When a Cl atom (bonded to 3 Ru of the surface) of reacted SiMe2Cl2 (split into C2H6ClSi (on O and Ru) and Cl (on Ru)) on O(2×2)/Ru(0001) surface with hcp-site O at 1/4 ML coverage (adsorption density 0.99 nm⁻²) is calculated with RPBE ΔSCF on r²SCAN+rVV10 geometries (remark: its lab check passed, but had no case like this; other products may be lower), the core-level Cl 2p3/2 binding energy (from the Fermi level, calibrated to one measured line) is 198.62 eV.

When an O atom (bonded to 4 In at 2.20 to 2.44 Å) in a-InGaZnO (In:Ga:Zn = 10:1:1) (defect-free, melt-quenched sample 2) is calculated with r²SCAN (remark: such values missed their lab check; a learned potential made the glass; the sign means little, as η is near 1), the quadrupole coupling C_Q of ¹⁷O is 2.63 MHz and the field-gradient asymmetry η is 0.91.

We ran LAK on r²SCAN geometries on an In atom (bonded to 5 O at 2.08 to 2.21 Å) in amorphous oxide of In and Zn in the atomic ratio 1:1 (defect-free, melt-quenched sample 1) (remark: such values missed their lab check, which had only other elements; a learned potential made the glass) and found that its quadrupole coupling C_Q of ¹¹⁵In is 337 MHz.

When the gas-phase reaction Al(CH3CH(CH2)CH3)2(acac) → Al(CH3CH(CH2)CH3)(acac) + CH3CH(CH2)CH3 (acac: acetylacetonate) is calculated with a collision-limit estimate on PBE0-D3(BJ) with Lindemann falloff (remark: not checked against measurements), the log10 of an upper bound on the rate constant in s⁻¹ (300 °C, in 100 Pa of N2) is -6.1.